First-principles data

Q: What does DFT (r2SCAN) give for diffusion of the interstitial F along the Σ3 (111)[1-10] symmetric tilt grain boundary in CsCl-type NiAl (remark: not checked against measurements; some host atoms leave their sites in the lowest form)?
A: The segregation energy from the same defect in bulk NiAl (negative if bound) is -1.61 eV.